{"formula": "[Ni(H₂O)₆]²⁺ + C₂H₂N₃⁻ = [Ni(C₂H₂N₃)(H₂O)₅]⁺ + H₂O (aqueous)", "case": "ligand, in any protonation state: 1,2,4-triazole", "xc": "PBE0-D3(BJ)/SMD//B3LYP-D4 with 12 explicit outer waters", "remark": "the same calculation in ωB97M-V/SMD missed its lab check; the method's mean absolute error on like measurements is 2.2 log units", "base-10 logarithm of the binding constant K at 25 °C": 9.2}
{"formula": "the reaction H2* + F* → HF* + H* on Ir(111)", "xc": "r2SCAN+rVV10//rev-vdW-DF2", "remark": "the same calculation in rev-vdW-DF2 missed its lab check; a stray imaginary mode, so a lower structure may lie near; no saddle was found on the path; the top lies below the separated reactants or products", "ΔE_max of the proposed path vs. separately adsorbed reactants [eV]": -0.01}
{"formula": "bare W(110) surface", "case": "reaction MoCl5 → MoCl4* + Cl* at a full inhibitor layer of dichlorodimethylsilane (bound by SiMe2Cl2 → SiC2H6* + 2 Cl*; 2.0 per nm²), less one molecule per cell,, 1.48 nm² cell", "xc": "optB88-vdW//r2SCAN+rVV10", "remark": "not checked against measurements; the inhibitors move aside, over an unknown barrier", "ΔE_r for forming the adsorbed products from the non-interacting reactants [eV]": -5.69}
{"formula": "Ag at the coincidence interface of Cu(111) with Ti-terminated TiN(111)", "case": "most stable site, one solute atom per 0.66 nm², matched at 4:3 surface cells, rotated by 30°, TiN strained by -2.4% and -2.4%", "xc": "r2SCAN", "remark": "an idealized interface, with no sites tried inside the TiN", "minimum Ag-Cu distance from the solute [Å]": 2.55, "q_Bader of the Ag solute [e]": -0.18, "Hirshfeld magnetic moment of the silver solute [Bohr magnetons]": 0.00, "Voronoi volume V_V of solute Ag [Å³]": 12.4}
{"formula": "InGaZnO₄ (amorphous)", "case": "H atom (neighbours In at 1.83 Å (which has 5 O), In at 2.15 Å (5 O); nearest O at 2.47 and 2.55 Å) at an O vacancy holding one H (charge -1; as H on metal; the missing O was bonded to 3 In and 1 Zn; nearest metals Zn at 1.7 Å, In at 2.0 Å, In at 2.3 Å, In at 2.3 Å and Zn at 3.0 Å)", "xc": "LAK on r2SCAN geometries", "remark": "such values missed their lab check, which had only other elements; a learned potential made the glass; it may ionize in a larger cell; metals trap two of the electrons, and in HSE06 such forms are almost never as stable as charge +1", "C_Q(²H) [MHz]": 0.056, "η (EFG)": 0.24}
{"formula": "a-SiO₂ slab with 4.1 surface OH per nm²", "case": "reaction [CHO2]* + MoCl5 → Cl* + [CHO2]MoCl4 at a full inhibitor layer of HCOOH (bound by HCOOH + OH* → CHO2* + H2O; 4.1 per nm²), less one molecule per cell,, 1.45 nm² cell, gas at 10 Pa", "xc": "transition-state theory on optB88-vdW//r2SCAN+rVV10", "remark": "not checked against measurements; a higher saddle may lie on the way; an unconfirmed saddle; one patch of a glass that a learned potential made; the separated products may be too high; the slab has a lower form; with estimated vibrations", "log10 of the net turnover frequency in s⁻¹ at 250 °C, neglecting competing reactions": -2.7, "log10 of the net turnover frequency in s⁻¹ at 400 °C, neglecting competing reactions": -2.5, "log10 of the net turnover frequency in s⁻¹ at 550 °C, neglecting competing reactions": -2.3}
{"formula": "process TaF₃(OH)(g) + e⁻ → TaF₂(OH)(g) + F⁺(g) + 2e⁻", "xc": "r2SCAN-D4//ωB97X-D3(BJ)", "remark": "not checked against measurements", "thermodynamic threshold energy at 0 K [eV]": 23.56}
{"formula": "amorphous InGaZnO_x (In/Ga/Zn molar ratio 5/1/3)", "case": "O atom (bonded to 3 In; 2.89 Å from the defect) at an O vacancy holding two H (charge +2; as one H on metal and a hydroxyl; the missing O was bonded to 3 In and 1 Zn; nearest metals In at 2.1 Å, In at 2.1 Å, In at 2.6 Å, Zn at 2.7 Å and In at 3.6 Å)", "xc": "r2SCAN", "remark": "not checked against measurements; a learned potential made the glass; includes a lasting rearrangement of the glass; without the cell's charged background, about 0.2 eV higher per unit of positive charge; with the core hole its sign may differ", "initial-state chemical shift of the O 1s binding energy from its mean in the defect-free film [eV]": -0.36, "O 1s BE shift (initial state only, same atom, defective minus pristine) [eV]": 0.01}
{"formula": "reaction Al(N(CH3)2)(Me-amd)* → Al(N(CH3)2)* + Me-amd* on Al-terminated θ-CuAl2(001)", "case": "Me-amd: N,N'-dimethylacetamidinate", "xc": "harmonic transition-state theory on r2SCAN+rVV10//rev-vdW-DF2", "remark": "the same calculation in rev-vdW-DF2 missed its lab check on barriers", "log10 of the forward rate coefficient in s⁻¹ at 200 °C": 3.7, "log10 of the forward rate coefficient in s⁻¹ at 300 °C": 5.4, "log10 of the forward rate coefficient in s⁻¹ at 400 °C": 6.6, "log₁₀(k_−1/s⁻¹), reverse step, per site with θ = 1 for each reacting adsorbate, T = 300 °C": 4.9}
{"formula": "reaction Mo(N(CH3)2)4(g) + Si2H6(g) → MoSi2(s) + 4 HN(CH3)2(g) + H2(g)", "xc": "rev-vdW-DF2", "remark": "this method missed its lab check, putting depositions too far uphill", "ΔE_elec of reaction [eV]": -3.56, "reaction free energy ΔG(T = 200 °C, p_i = 1 bar for each gas) [eV]": -5.12, "reaction free energy ΔG(T = 300 °C, p_i = 1 bar for each gas) [eV]": -5.49, "reaction free energy ΔG(T = 400 °C, p_i = 1 bar for each gas) [eV]": -5.86}
{"formula": "cyclo[CH(SiI₂)CHCHCHCH] adsorbate on the Ru/Si-terminated (110) facet of RuSi (CsCl type)", "xc": "rev-vdW-DF2", "net Bader charge of the adsorbate [e]": -0.23, "work function change upon adsorption at one adsorbate per 0.97 nm² [eV]": -0.46, "harmonic ν_max of the adsorbate [cm-1]": 3109}
{"formula": "amorphous MoO3 with 4.1 OH per nm² (a model of molybdenum's native oxide)", "case": "reaction HfCl4 → HfCl3* + Cl*, 1.46 nm² cell, gas at 10 Pa", "xc": "transition-state theory on optB88-vdW//r2SCAN+rVV10", "remark": "r2SCAN+rVV10 missed its lab check on sticking probabilities; an upper limit; from a constrained structure, not a true saddle; one patch of a glass that a learned potential made; with estimated vibrations", "log10(k/s⁻¹) from the adsorbed state at 250 °C": 9.3}
{"formula": "amorphous InGaZnO_x (In/Ga/Zn molar ratio 1/3/2)", "case": "O atom (bonded to 1 Ga and 3 Zn at 1.88 to 2.11 Å), defect-free, quenched sample 7", "xc": "r2SCAN with semicore states", "remark": "such values missed their lab check; a learned potential made the glass", "¹⁷O quadrupolar coupling constant C_Q [MHz]": -1.90}
{"formula": "anatase TiO₂ with 3 Sc_Ti + 1 Sc_i per 16 f.u.", "case": "lowest arrangement found, stress-free, space group P1, the ideal anatase cell's axes a ≤ b, single domain at 0 K and fixed strain", "xc": "LDA", "remark": "the same calculation in r2SCAN+rVV10 missed its lab check; the cell is polar, so this may be a frozen ferroelectric's response", "average static dielectric constant": 74.6, "a-axis static dielectric constant": 116, "total (electronic + ionic) dielectric constant along b": 86.3, "total (ionic + electronic) dielectric constant in the c direction": 21.0}
{"formula": "gaseous GaH2I", "case": "name: dihydridoiodogallium", "xc": "ωB97M-V//ωB97X-D3(BJ)", "proportion of Ga 4p character in the extra electron's orbital in the optimised anion structure [%]": 56, "proportion of Ga 4s character in the extra electron's orbital in the optimised anion structure [%]": 17, "proportion of I 5p character in the extra electron's orbital in the optimised anion structure [%]": 11, "proportion of H 1s character in the extra electron's orbital in the optimised anion structure [%]": 10, "contribution from outside the free atoms' occupied shells to the extra electron's orbital in the optimised anion [%]": 6, "r_rms (added-electron orbital, anion at its optimized geometry) [Å]": 2.1}
{"formula": "w-AlN:Sc with Sc at 29.2% of cation sites", "case": "stress-free, one quasi-random Al34Sc14N48 cell, single domain", "xc": "r2SCAN+rVV10", "e33 [C/m²]": 2.32, "e31 [C/m²]": -0.73, "e15 [C/m²]": -0.26, "substrate-clamped piezoelectric coefficient (e31,f) [C/m²]": -2.04}
{"formula": "the gas-phase dissociation TaOCl2⁻ → TaCl2 + O⁻", "xc": "ωB97M-V//ωB97X-D3(BJ)", "remark": "not checked against measurements; a ground state's spin is unsure", "energy change on dissociation at 0 K [eV]": 8.52}
{"formula": "Si₃N₄/Al₀.₂₅Ga₀.₇₅N (polar faces)", "case": "N atom (bonded to 1 H at 1.02 Å, 2 Si at 1.82 Å and 1 Ga at 2.01 Å; bonded to the added H; 1.2 Å into the amorphous Si3N4 from the interface at the metal face (0001) of Al0.25Ga0.75N) at interstitial H (charge +1; 1.5 Å into the amorphous Si3N4 from the interface at the metal face (0001) of Al0.25Ga0.75N) in a stack", "xc": "HSE06", "remark": "one small model of the interface", "q_N (IAO, ground state) [e]": -0.90}
{"formula": "gas-phase reaction NbCl → Nb + Cl", "xc": "a collision-limit estimate on CCSD(T)//PBE0-D3(BJ)", "remark": "not checked against measurements; spin-orbit coupling is treated only roughly", "upper limit of log10 k∞ (k∞ in s⁻¹) at 200 °C": -33.0, "upper limit of log10 k∞ (k∞ in s⁻¹) at 300 °C": -24.6, "upper limit of log10 k∞ (k∞ in s⁻¹) at 400 °C": -18.8}
{"formula": "W solute at the bcc Mo Σ13 (431)[-111] STGB", "case": "substituting for Mo, 0.99 solute atoms per nm²", "xc": "r2SCAN", "remark": "the solute's site lies off the boundary plane", "minimum W-Mo internuclear distance [Å]": 2.66, "net atomic charge of the W solute from Bader analysis [e]": -0.17, "normal expansion relative to the clean grain boundary [Å]": 0.00}
{"formula": "amorphous InGaZnO_x (In/Ga/Zn molar ratio 2/2/1)", "case": "H atom (of a hydroxyl; nearest O at 0.983 and 1.81 Å; its O has Zn at 1.98 Å (which has 4 O), In at 2.16 Å (5 O)) at interstitial H (charge -1; as a hydroxyl; nearest metals In at 2.5 Å, Zn at 2.5 Å, In at 2.9 Å, Zn at 3.0 Å and In at 3.2 Å)", "xc": "HSE06 on r2SCAN geometries", "remark": "such values missed their lab check, which had only other elements; a learned potential made the glass; metals trap two of the electrons, and in HSE06 such forms are almost never as stable as charge +1; includes a lasting rearrangement of the glass", "C_Q(²H) [MHz]": 0.244, "η (EFG)": 0.06}
{"formula": "wurtzite Al₀.₆₇Sc₀.₃₃N with hafnium substituted on 18.8% of cation sites and a compensating cation-vacancy concentration of 6.25% of cation sites", "case": "stress-free, one quasi-random Al20Sc16Hf9N48 cell", "xc": "r2SCAN", "remark": "not checked against measurements", "a lattice parameter [Å]": 3.477, "lattice parameter c [Å]": 4.623}
{"formula": "gas-phase dissociative electron attachment e⁻ + BH2(SMe) → BH(SMe)⁻ + H", "xc": "PBE0-D3(BJ)//ωB97X-D3(BJ)", "remark": "not checked against measurements", "thermodynamic threshold energy at 0 K [eV]": 3.68}
{"formula": "Pt⁺ + PF₃⁻ ion-pair channel in electron collisions with gas-phase Pt(PF₃)", "xc": "B2GP-PLYP-D3(BJ)//ωB97X-D3(BJ)", "remark": "not checked against measurements; includes a large, rough spin-orbit shift", "thermodynamic threshold energy at 0 K [eV]": 12.35}
{"formula": "isolated neutral Xe–Ta atom pair", "case": "lowest electronic state found, relative to the separate atoms", "xc": "scalar-relativistic PBE0", "remark": "not checked against measurements", "two-body interaction energy at 0.4 Å separation [eV]": 8450.7, "two-body interaction energy at 0.45 Å separation [eV]": 5837.9, "two-body interaction energy at 0.5 Å separation [eV]": 4169.3, "two-body interaction energy at 0.6 Å separation [eV]": 2285.7, "two-body interaction energy at 0.7 Å separation [eV]": 1311.0, "two-body interaction energy at 0.8 Å separation [eV]": 779.8}
{"formula": "reaction PtSi(s) + Pt(CH3)3Cp(g) → Pt2Si(s) + 9/2 C(s) + 7/2 CH4(g)", "xc": "r2SCAN+rVV10//rev-vdW-DF2", "remark": "this method missed its lab check, putting depositions too far uphill", "ΔE_elec of reaction [eV]": -5.93, "reaction free energy ΔG(T = 200 °C, p_i = 1 bar for each gas) [eV]": -7.22, "reaction free energy ΔG(T = 300 °C, p_i = 1 bar for each gas) [eV]": -7.47, "reaction free energy ΔG(T = 400 °C, p_i = 1 bar for each gas) [eV]": -7.70}
{"formula": "gas-phase reaction Si(CH3)3(NHSi(CH3)3) + Si(OH)(OSiH3)3 → Si(OH)(CH3)3 + Si(CH3)3(NHSi(OSiH3)3)", "case": "second reactant: a molecular model of a lone silanol; surface modeled: silica", "xc": "ωB97X-D3(BJ)", "ΔS of reaction at 1 bar and 298 K [J/(mol K)]": -14.0, "change in zero-point energy on reaction [kJ mol⁻¹]": 0.2}
{"formula": "SiH₃N(CH₃)₂* on Co/Si-terminated CoSi(100)", "xc": "rev-vdW-DF2", "remark": "some starts fell apart, so it may be short-lived", "ΔE_ZPE upon adsorption [eV]": 0.03, "net Bader charge of the adsorbate [e]": -0.16, "work function change upon adsorption at one adsorbate per 1.17 nm² [eV]": -0.69, "harmonic ν_max of the adsorbate [cm-1]": 3016}
{"formula": "4H-silicon carbide", "case": "arsenic–vacancy defect pair (AsSi–VSi), 4H polytype, charge -2, spin 1/2, on the quasi-cubic site of Si and the quasi-cubic site of Si, about C1 symmetry, nucleus: Si with 4 C at 1.84 to 1.90 Å, 1.84 Å from the atom with the most spin", "xc": "PBEsol on HSE06 geometries", "remark": "the isotropic part lacks core polarization", "²⁹Si a_iso [MHz]": 20.2, "anisotropic part b of the silicon-29 hyperfine interaction (where A∥ = a + 2b) [MHz]": 0.65}
{"formula": "ZB GaN containing 8.33% magnesium and 4.17% niobium (cation basis)", "case": "stress-free, one quasi-random Ga42Mg4Nb2N48 cell", "xc": "r2SCAN+rVV10", "mean net Bader charge of Ga [e]": 1.64, "mean net Bader charge of Nb [e]": 2.36, "mean net Bader charge of Mg [e]": 1.69, "mean net Bader charge of N [e]": -1.68}
{"formula": "amorphous InGaZnO_x (In/Ga/Zn molar ratio 2/1/2)", "case": "O atom (bonded to 3 In and 1 Zn at 1.96 to 2.33 Å), defect-free, quenched sample 1", "xc": "LAK on r2SCAN geometries", "remark": "such values missed their lab check; a learned potential made the glass", "¹⁷O quadrupolar coupling constant C_Q [MHz]": -1.98}
{"formula": "aqueous cleavage of the Si-N bond of Si(SiH3)(NH2)2-NHSiH3 (a cluster model of silicon-rich nitride) by H3PO4", "case": "3 further explicit waters, etchant at 1 mol/L, associative path", "xc": "LC-ωPBE-D3(BJ)/SMD//B3LYP-D4", "remark": "this method missed its lab check; the change with temperature is unreliable; probably overstates the barrier, as another protonated group would leave first; ωB97M-V's Si-N barriers are far below those from measured etch rates", "log10 of the Eyring rate constant per bond (s⁻¹) at 80 °C and 1 M etchant": 3.5, "log10 of the Eyring rate constant per bond (s⁻¹) at 160 °C and 1 M etchant": 5.0}